Compound	Symmetry	System	Method	Remark	Result
Si(111) with one H on each top Si atom	-	etch step (*Si)GeI3 + HCl(g) → *SiH + GeI3Cl(g) (HCl breaking the last Ge-Si back bond), cell area 1.15 nm²	HSE06-D3(BJ)//r2SCAN+rVV10	r2SCAN+rVV10 missed its lab check on barriers; a lower path may exist	activation energy from the adsorbed state 2.66 eV; energy of the TS referenced to the separated reactants 2.37 eV; E_a,rev (from the adsorbed products) 2.25 eV; overall barrier including desorption (largest rise from any state to a later one) 2.66 eV
gas-phase dissociation ScCp3⁺ → ScCp2 + Cp⁺	-	-	ωB97M-V//ωB97X-D3(BJ)	not checked against measurements	0 K dissociation energy 4.50 eV
TiN(001)/a-HfO2/TiN(001) stack with 5.2 extra O atoms per nm²	-	O atom (bonded to 1 Ti at 1.74 Å and 1 Hf at 2.12 Å with an angle of 151°; 1.7 Å from the defect's centre; 1.9 Å into the amorphous HfO2 from the electrode's outer plane) at a Ti vacancy (in the electrode's outer plane) in a stack	LAK ΔSCF on r2SCAN geometries	atoms' shifts narrowly missed their lab check; one small model of the interface; the stack has a lower, rebuilt form; atoms move off their sites	O 1s BE shift vs. the same atom without the defect -0.05 eV
bare tungsten(110)	-	MoCl5 adsorbed on a full inhibitor layer of 1,2-ethanedithiol (bound by ethanedithiol → C2H4* + 2 S* + H2; 2.0 per nm²), supercell area of 1.48 nm²	transition-state theory on r2SCAN+rVV10	not checked against measurements; with estimated vibrations	activation energy of non-dissociative desorption at 400 °C (Arrhenius) 1.30 eV; log₁₀ of the Arrhenius prefactor for desorption of the intact molecule, in s⁻¹, at 400 °C 18.7; log10(k_des/s⁻¹) for molecular desorption at 250 °C 6.2; log10(k_des/s⁻¹) for molecular desorption at 400 °C 9.0; log10(k_des/s⁻¹) for molecular desorption at 550 °C 10.7
interstitial H in non-crystalline In-Zn oxide of metal ratio In:Zn = 1:1	-	in charge state -1, bonded as H–O(Zn)(In)2 with O–Zn 1.99 Å and O–In 2.20, 2.27 Å, next O 1.48 Å from H	r²SCAN	a learned potential made the glass; this method's wavenumbers just missed their lab check	O-H stretching frequency in the harmonic approximation 2580 cm^-1; r(O–H) 1.023 angstrom; net Bader charge of H 0.60 e
dissociation of SiH2I2* into SiHI2* and H* on Si-terminated hexagonal MoSi2(10-11)	-	-	rev-vdW-DF2	this method missed its lab check; the saddle is mainly another motion than the bond's breaking; further bonds break past the saddle	activation barrier relative to the adsorbed reactant 0.18 eV; saddle-point energy with respect to the gaseous reactant -0.46 eV
e + SiHFI2 → I + SiHFI+ + 2e (dissociative ionization, gas phase)	-	-	CCSD(T)//ωB97X-D3(BJ)	not checked against measurements	thermochemical threshold E_th(0 K) 10.81 eV
gas-phase ion-pair formation e⁻ + SnCl3(OtBu) → SnCl3⁻ + OtBu⁺ (rearranged) + e⁻	-	-	r2SCAN-D4//ωB97X-D3(BJ)	not checked against measurements	thermochemical threshold E_th(0 K) 4.90 eV
Mg-doped antipolar orthorhombic Pbca Hf0.5Zr0.5O2 with 3.12% Mg on the cation sites and 1.56% charge-compensating O vacancies on the O sites	-	lattice-matched to the polar phase's (111) plane under -1% biaxial strain, own minimum-energy orientation, cation disorder from a single Zr16Hf15MgO63 SQS	r2SCAN+rVV10	-	effective coordination number of magnesium 5.9; mean bond length of magnesium atoms 2.120 angstrom; effective coordination number of hafnium 6.7; mean bond length of hafnium atoms 2.123 angstrom; effective coordination number of zirconium 6.8; mean bond length of zirconium atoms 2.144 angstrom
one Mn atom on free-standing monolayer h-BN with a six-atom hole (one ring) whose 6 rim atoms each carry one H	-	-	r2SCAN+rVV10	not checked against measurements	ΔE‡ for passage through the sheet, relative to the landing site 1.28 eV
gas-phase dissociative electron attachment e⁻ + TiF4(NCMe) → TiF3(NCMe)⁻ + F	-	NCMe: acetonitrile	PBE0-D3(BJ)//ωB97X-D3(BJ)	not checked against measurements; a ground state's spin is unsure	thermochemical threshold E_th(0 K) 4.25 eV
4H-silicon carbide	P63mc, no. 186	(O_C–O_C) defect complex, 4H polytype, charge +2, on the C site with 4 Si at 1.88 to 1.90 Å, atom: Si with 1 O at 1.80 Å, 2 C at 1.86 Å and 1 Si at 2.37 Å, 1.8 Å from the defect	HSE06 ΔSCF on r2SCAN geometries	such values missed their lab check; the frozen core may make Si's shifts 10 to 20% too large	silicon 2p core-electron binding energy minus its value at the same site in the defect-free lattice 1.32 eV; Si 2p BE shift referenced to the mean over Si sites in the pristine host 1.30 eV
the aqueous oxidation of the Si-H bond of Si(SiH3)(SnH3)(OH)-H (a cluster model of SiGeSn) by H2O2	-	3 further explicit waters, etchant at 1 mol/L, one-step oxidation	ωB97M-V/C-PCM//B3LYP-D4	this method missed its lab check; the change with temperature is unreliable; B3LYP-D4 and ωB97M-V disagree, so the saddle may be misplaced; a lower path may exist; probably too high, as this functional overestimates saddles with a long O-O bond	log10 of the reaction rate per bond in 1/s from the Eyring equation at 80 °C with 1 M etchant -13.0
amorphous Al2O3 with 7.2×10¹⁴ OH/cm²	-	reaction C3H9OSi* + H* → C3H10OSi at a full inhibitor layer of (dimethylamino)trimethylsilane (bound by SiMe3(NMe2) + H* → SiC3H9* + C2H7N; 2.7 per nm²), supercell area of 1.11 nm²	r2SCAN+rVV10	this method missed its lab check on layers' densities and losses; one patch of a glass that a learned potential made; the slab has a lower form	reaction barrier 0.56 eV; reaction energy before product desorption 0.43 eV; ΔE_r (gaseous product desorbed) 1.61 eV; by-product desorption energy 1.17 eV
one F atom replacing one O atom in amorphous In-Ga oxide (In:Ga atomic ratio 2:1)	-	O site originally coordinated by two Ga (1.86, 1.94 Å) and one In (2.26 Å), Fermi level at the CBM, referenced to ½F2 and ½O2	r²SCAN	a learned potential made the glass; not checked against measurements; one site in one model; in a larger cell the conduction band may take its electrons; includes a lasting rearrangement of the glass	E_f (q = -1) 1.59 eV
rutile TiO2 with 2 Ga for Ti and 1 O vacancy in 8 formula units	-	lowest arrangement found, (110) film clamped to the lattice of SnO2, space group P1, the ideal rutile cell's axes a ≤ b, single domain at 0 K and fixed strain	r2SCAN+rVV10 with PBEsol's Born charges and ε∞	this method missed its lab check; for one orientation of the dopants; the cell is polar, so this may be a frozen ferroelectric's response; undoped rutile TiO2 comes out much too soft	effective out-of-plane k value over ±1 MV/cm 33.5; P_ind normal to the film (E = 1 MV/cm, stiffer sense) 2.87 μC/cm²; stored energy density U (E = 1 MV/cm, out of plane, stiffer polarity) 1.43 J/cm³
2H-MoS2	P63/mmc	Cl on S's site next to O on S's site, 2H polytype, at the measured lattice, charge +1, atom: Mo with 1 O at 2.05 Å, 4 S at 2.39 Å and 1 Cl at 2.48 Å, 2.1 Å from the defect	HSE06 ΔSCF on r2SCAN geometries	such values missed their lab check, which had only other elements	Mo 3d core-level shift relative to the perfect crystal 0.88 eV
wurtzite-structure AlN with 25% of its cation sites occupied by Sc	-	(0001) growth plane, -2% biaxial strain, disorder represented by a single quasi-random Al36Sc12N48 supercell	r2SCAN+rVV10	not checked against measurements	c-axis longitudinal speed of sound under open-circuit conditions 9.80 km s⁻¹
acetylacetone (enol) adsorbed on amorphous SiO2 with 2.1 OSiMe3 and 2.1 OH per nm²	-	coverage 0.69 per nm², intact	r2SCAN+rVV10	one small patch, and a learned potential made the glass; the surface is metastable, as it has a lower form; at best metastable, as a reacted form is lower in r2SCAN+rVV10	sum of the net atomic Bader charges over the adsorbate 0.04 e; change in vacuum level on adsorption -0.45 eV
gas-phase EI fragmentation pathway CHFI + e⁻ → CHF + I⁺ + 2e⁻	-	-	B2GP-PLYP-D3(BJ)//ωB97X-D3(BJ)	not checked against measurements	thermochemical threshold E_th(0 K) 12.43 eV
gas-phase reaction CHCCHCCCHCHO → CHCCHCCCH + HCO	-	-	RPBE//PBE0-D3(BJ)	not checked against measurements	Δ_rH(298 K) 311.2 kJ mol⁻¹
palladium-doped penta-PdSe2 monolayer, palladium on the selenium site, free-standing	-	-	HSE06	-	ground-state charge for electron chemical potential at midgap 0.00 e; most positive stable charge state 0.00 e; minimum stable charge state -1 e
a-InZnO (In:Zn = 1:3)	-	O atom (bonded to 1 In and 3 Zn; 2.65 Å from the defect) at an O vacancy holding two H (charge 0; as two H on metals; the missing O was bonded to 3 In and 1 Zn; nearest metals In at 2.1 Å, Zn at 2.1 Å, In at 2.2 Å, In at 2.6 Å and Zn at 2.9 Å)	r²SCAN	such values missed their lab check; a learned potential made the glass	¹⁷O quadrupole coupling constant (C_Q) 2.70 MHz; asymmetry η_Q of the quadrupole coupling tensor 0.64
H_i in an a-HfO2 stack with Ti3AlC(001) electrodes on both sides	-	4.0 angstrom beneath interface no. 1 within the electrode, 7.2×10¹³ per square centimetre	LAK	one site in one model	Bader charge of the H atom -0.95 e